Simulation summary

formula & symmetry & case & theory & remark & result \\
\hline
monoclinic strontium platinum silicide (Sr$_2$Pt$_4$Si$_3$) & C2 & neutral interstitial He, supercell of 36 atoms & DFT (r2SCAN) & doubtful: the cell, or its vacuum, may be too small for this result & max. displacement of host atoms 0.652 Å \\
triclinic CrAu$_8$Ag$_2$ intermetallic & P$\bar{1}$ & - & DFT-PBEsol & not the ground state & polycrystalline longitudinal elastic wave velocity v$_l$ 3.501 km s⁻¹; polycrystalline shear wave velocity 1.452 km s⁻¹; Debye temperature (elastic) 191.2 K \\
cubic lead zinc sulfide (PbZn$_3$S$_4$) & P$\bar{4}$3m & substitutional Bi on the Pb site, 1 out of 4 & DFT (r2SCAN) & - & a-axis length 5.696 Å; mean dopant-site bond length (CN = 4) 2.707 Å; relative change in volume per atom 0.189 % \\
trigonal HfPdIn intermetallic & P31m & substitutional Pb on the In site, 1 out of 9 & hybrid DFT (HSE06) & - & electronic density of states near the Fermi level (within about 0.4 eV) 0.358 states/eV per atom \\
orthorhombic ScTi$_5$Co$_6$ intermetallic & Immm & (001) surface plane, 6.3-Å-thick slab & DFT (r2SCAN) & doubtful & nearest-neighbor distance averaged over all atoms 2.542 Å; extent of the slab's atomic coordinates along the surface normal 4.347 Å; minimum nearest-neighbour distance 2.473 Å \\
tetragonal Hf$_2$ZrNi intermetallic & P4/mmm & (110) surface plane, 11.2-Å-thick slab & DFT (r2SCAN) & - & E$_{vac}$ − E$_F$ 3.80 eV \\
monoclinic CaMoSiO$_5$ & C2/c & substitutional Al on the Si site, 1 out of 4 & PBEsol+DMFT & - & highest long-lived on-site d-electron moment in the paramagnetic (PM) phase 1.484 μB; largest instantaneous d-electron local moment 2.016 μB \\
NaLiFe2P2 & P4mm & - & hybrid DFT (HSE06) & doubtful: the cells may be in different spin or electronic states, so their differences needn't come from the stated change & electronic density of states near the Fermi level (within about 0.4 eV) 0.295 states/eV per atom \\
Y2CoZn & P4/mmm & - & DFT-PBEsol & - & polycrystalline longitudinal elastic wave velocity v$_l$ 4.473 km s⁻¹; polycrystalline shear wave velocity 2.421 km s⁻¹; Debye temperature (elastic) 296.7 K \\
monoclinic Mg$_2$Cd$_3$SSe$_4$ & Cm & - & M06-SX & - & computed band gap 2.13 eV \\
tetragonal HfNbSn intermetallic & I4/mmm & (100) surface plane, 8.0-Å-thick slab & r2SCAN-L & doubtful: it includes the strain energy of another functional's geometry & γ$_{surf}$ 1.90 J m⁻² \\
rhombohedral calcium indium lead chloride (CaIn$_2$PbCl$_6$) & R3 & neutral interstitial Xe, supercell of 30 atoms & PBE0-1/3 & - & computed max. energy gap near E$_F$ 4.029 eV; computed energy of the lowest unoccupied state relative to the highest occupied state 4.029 eV \\
rhombohedral Ta$_2$W$_4$Mo intermetallic & R$\bar{3}$m & substitutional Mn on the W site (next to 3 Mo, 4 Ta and 7 W), 1 out of 16 & DFT (r2SCAN) & - & a-axis length 4.495 Å; lattice constant c 19.44 Å; mean dopant-site bond length (CN = 14) 2.920 Å; relative change in volume per atom -0.984 % \\
cubic calcium bismuth oxide (Ca$_2$BiO$_4$) & Fd$\bar{3}$m & neutral O vacancy, supercell of 56 atoms & DFT (r2SCAN) & - & mean outward displacement of first-shell atoms from the defect site 0.145 Å; max. displacement of host atoms 0.237 Å \\
orthorhombic Mn$_6$Co$_5$Ga intermetallic & Cmmm & (010) surface plane, 12.0-Å-thick slab & DFT-PBEsol & - & computed band gap 0.00 eV \\
tetragonal zirconium selenide (Zr$_5$Se$_4$) & I4/m & - & PET-MAD-S 1.6 (machine-learned potential) & - & shear modulus (VRH average) 41.60 GPa; VRH-averaged elastic modulus E 105.3 GPa; elastic modulus C$_{11}$ 122.0 GPa; elastic modulus C$_{12}$ 54.79 GPa; elastic modulus C$_{13}$ 45.58 GPa; elastic modulus C$_{33}$ 138.0 GPa \\